Computed values

At the r²SCAN level, HfZrO4 (space group Cmmm) shows a frequency ω of the strongest infrared-active mode of 271 cm^-1, an IR intensity of the most intense mode of 3033 km/mol, a total infrared absorption intensity of 8395 km/mol and an ωLO,max of 742 cm^-1.
According to r²SCAN, La3Ga5SnO14 (space group P321) has a frequency ω of the strongest infrared-active mode of 235 cm^-1, an IR intensity of the most intense mode of 1777 km/mol, a total infrared absorption intensity of 15910 km/mol and an ωLO,max of 749 cm^-1.
At the r²SCAN level, Ag2TiTe3O12 (space group C2/m) shows a frequency ω of the strongest infrared-active mode of 662 cm^-1, an IR intensity of the most intense mode of 3601 km/mol, a total infrared absorption intensity of 19517 km/mol and an ωLO,max of 825 cm^-1.
According to r2SCAN+rVV10 and r2SCAN, MoO(P2O7) (space group C2/m) has a frequency ω of the strongest infrared-active mode of 929 cm^-1, an IR intensity of the most intense mode of 3380 km/mol, a total infrared absorption intensity of 15756 km/mol and an ωLO,max of 1363 cm^-1.